GeHf3Si3Ta (Pm, no. 6) by PET-MAD-S 1.6 (machine-learned potential) -> bulk modulus 154 GPa